First-principles data

rSCAN predicts that beta-quartz O2Si (at 4 gigapascals) has an enthalpy relative to the P63/mmc phase of -88.59 meV/atom.